First-principles data

## RhCu (space group Cm, #8)
PET-OMat-S (machine-learned potential) results
transverse speed of sound in a polycrystal: 2.472 km/s
elastic Debye temperature: 350.2 K

## ScVMo2 (space group P2/m, #10)
DFT-PBEsol results
transverse speed of sound in a polycrystal: 2.604 km/s
elastic Debye temperature: 349.1 K

## CdZnSe2 (space group P3m1, #156)
DFT-PBEsol results
transverse speed of sound in a polycrystal: 1.886 km/s
elastic Debye temperature: 215.1 K

## zinc-blende MgSe
DFT-PBE results
transverse speed of sound in a polycrystal: 2.261 km/s
elastic Debye temperature: 252.3 K

## rutile MnF2 (space group P42/mnm)
DFT-PBE results
transverse speed of sound in a polycrystal: 2.696 km/s
elastic Debye temperature: 379.2 K
measured: transverse speed of sound = 2.76 km/s (rutile, polycrystal), Debye temperature = 402.7 K (rutile, 300 K, from elastic constants, Hill average of single-crystal constants, pulse ultrasonic)

## Al3PAs2 (space group I-4m2, #119)
optB88-vdW results
transverse speed of sound in a polycrystal: 3.720 km/s
elastic Debye temperature: 434.6 K

## LiGaSSe (space group I2_12_12_1, #24)
DFT-PBE results
transverse speed of sound in a polycrystal: 2.379 km/s
elastic Debye temperature: 280.2 K

## Ga3P2As (space group Imm2, #44)
DFT-PBEsol results
transverse speed of sound in a polycrystal: 3.298 km/s
elastic Debye temperature: 395.2 K

## Ga3ScO6 (space group R-3, #148), ordered R-3 structure with 50% unlike-atom pairs
MACE-MPA-0+D3(BJ) (machine-learned potential) results
transverse speed of sound in a polycrystal: 3.746 km/s
elastic Debye temperature: 574.2 K

## CrTiNbN3 (space group P-3m1, #164), ordered P-3m1 structure with 33% unlike-atom pairs
PET-OMat-S (machine-learned potential) results
transverse speed of sound in a polycrystal: 4.272 km/s
elastic Debye temperature: 663.4 K

## InGa2P3 (space group Imm2), at 1 GPa
DFT-PBEsol results
transverse speed of sound in a polycrystal: 3.161 km/s
elastic Debye temperature: 376.9 K

## AgTlS (space group Pnma, #62)
DFT (r2SCAN) results
transverse speed of sound in a polycrystal: 1.175 km/s
elastic Debye temperature: 135.8 K